First-principles data

r2SCAN gives Be2SnSiP4 (space group I-4) a formation enthalpy of -0.35 eV per atom.